DFT results

Si2H6 adsorbed on Ir(211) precovered with 1.6 acac per nm², 1.82 nm² cell, acac: acetylacetonate
functional: rev-vdW-DF2
remark: it may split as it lands; the layer has a lower arrangement that the search missed
largest Si-H bond length inside the adsorbate: 1.50 Å
d_Si–Si of the adsorbed species: 2.35 Å

SiH3N(CH3)2 adsorbed on Si-terminated CoSi2(111) precovered with 5.4 Co per nm², 1.12 nm² cell
functional: rev-vdW-DF2
remark: an adsorbed state may be short-lived; it may split as it lands
largest Si-H bond length inside the adsorbate: 1.89 Å

Si3H8 adsorbed on Si-terminated tetragonal WSi2(112) precovered with 14.5 F per nm², 1.24 nm² cell
functional: rev-vdW-DF2
remark: the surface itself rearranges; the layer rearranges into a lower form than its reference; the layer has a lower arrangement that the search missed; may include a further rebuilding of the surface
largest Si-H bond length inside the adsorbate: 1.50 Å
length of the longest Si-Si bond within the adsorbed species: 2.36 Å